Computed values

[one-shot HSE06 on r²SCAN+rVV10 orbitals and geometries] m-Hf0.5Zr0.5O2 (001) slab in vacuum (P21/c, 6 cation layers), Hf and Zr in alternate planes, 2×1 cell, bare, doped with 1 Be for Hf and 1 O vacancy per 53 Å² cell, dopants in the outermost cation layer at the face with the lower vacuum level before doping (remark: the same calculation in r2SCAN+rVV10 missed its lab check): Be segregation energy relative to the film centre, negative when favourable = -1.787 eV per Be